Calculated properties

compound & space group & case & method & remark & result \\
\hline
amorphous SiO2 with 4.1 OH per nm² & - & reaction [C2H3O2]* + Ru(acac)2(CO)2 → [C2H3O2]Ru(acac)2(CO)* + CO (Ru(acac)2(CO)2 = bis(acetylacetonato)dicarbonylruthenium) at a full inhibitor layer of acetic acid (bound by AcOH + OH* → C2H3O2* + H2O; 3.4 per nm²), less one molecule per cell,, 1.45 nm² cell & r2SCAN+rVV10 & not checked against measurements; one patch of a glass that a learned potential made; the separated products may be too high; the slab has a lower form & reaction energy (from the separated reactants to the separated products) 0.49 eV \\
indium gallium zinc oxide & No. 10 & Li on the Zn site, ordered cation arrangement, most stable geometry at each charge q & DD-r2SCAN & not checked against measurements & relaxation volume (charge +1, Fermi level at the valence band top) 3.0 Å³; relaxation volume (charge +1, Fermi level at the conduction band bottom) 6.6 Å³ \\